DFT results

DFT (PBEsol) run on IrPtNi2Si4 [Pm, no. 6], silver-for-nickel substitution (site 2 of 2), 1 of 8 replaced finished: lattice constant a = 5.313 Å, lattice constant b = 3.494 Å, lattice constant c = 5.823 Å, mean distance from the doped site to its 10 nearest neighbours = 2.660 Å, change in volume per atom = 1.909 %
DFT (PBE) run on aluminum arsenide, (001) film, ca. 8 Å thick, outermost aluminum exchanged for gallium finished: work function = 4.8 eV
DFT (PBE) run on CoRu [P4/mmm], (110) surface, 10.8 Å film (remark: doubtful) finished: net magnetic moment = 0.4 μB per atom
HSE06@PBE run on In2SeS [P6_3mc, no. 186], sheet, 3 layers thick (remark: doubtful) finished: ionization potential = 5.9 eV
DFT-LDA run on Ta2CN [P3m1, no. 156], (11-20) face, 6.5 Å thick finished: work function = 4.1 eV
r2SCAN+rVV10 run on Sn2S3Te [P3m1, no. 156] finished: density of states within about 0.4 eV of the Fermi level = 0.226 states/eV per atom
BLYP run on In2Ga2AlSb5 [R3m, no. 160], (11-20) face, 4.5 Å thick (remark: doubtful: it includes the strain energy of another functional's geometry) finished: surface energy = 0.2 J/m²
DFT-LDA run on Zr2Si3Ge [C2, no. 5], (1 0 0) face, 4.5 Å thick finished: work function = 4.2 eV